Calculations on an O self-interstitial paired with an O self-interstitial (O_i–O_i) in monoclinic HfO2 (charge -1, spin 1/2, about C1 symmetry, nucleus: O with 1 O at 1.46 Å and 3 Hf at 2.17 to 2.79 Å, part of the defect, 4.48 Å from the atom with the most spin) with HSE (remark: this charge is never the stable one) yield an a_iso(¹⁷O) of 0.07 MHz, an anisotropic part b of the ¹⁷O hyperfine interaction (A∥ = a_iso + 2b) of -0.09 MHz, a ¹⁷O quadrupolar coupling constant CQ of -18.8 MHz, an asymmetry of the EFG tensor of 0.33 and a spin-up minus spin-down electron count in the atom's Voronoi cell of 0.000 electrons.
With DD-PBE0 on HSE06 geometries, we obtain for Si-site Zr paired with an O self-interstitial (Zr_Si–O_i) in quartz (SiO2) (P3_221, No. 154) (charge +2, spin 1, about C1 symmetry, nucleus: O with 2 Si at 1.57 to 1.65 Å, 3.31 Å from the atom with the most spin) an a_iso(¹⁷O) of -3.04 MHz, an anisotropic part b of the ¹⁷O hyperfine interaction (A∥ = a_iso + 2b) of -1.14 MHz, a ¹⁷O quadrupolar coupling constant CQ of -5.30 MHz and a spin-up minus spin-down electron count in the atom's Voronoi cell of 0.009 electrons.
With HSE, we obtain for Al-site Ge (Ge_Al) in alpha-Al2O3 (R-3c, No. 167) (charge 0, spin 1/2, about C3 symmetry, nucleus: O with 3 Al at 1.84 to 1.96 Å and 1 Ge at 1.97 Å, 1.97 Å from the atom with the most spin, mean of 3 alike) (remark: this charge is never the stable one) an a_iso(¹⁷O) of -137 MHz, an anisotropic part b of the ¹⁷O hyperfine interaction (A∥ = a_iso + 2b) of -20.5 MHz, a ¹⁷O quadrupolar coupling constant CQ of 2.58 MHz, an asymmetry of the EFG tensor of 0.69, a spin-up minus spin-down electron count in the atom's Voronoi cell of 0.122 electrons and a net s-electron spin within the atom's projector augmented-wave sphere of 0.015 electrons.